With WC, we obtain for LaNi2Ge2 (I4/mmm, #139) a density of states within about 0.2 eV of the Fermi level of 0.824 states/eV per atom.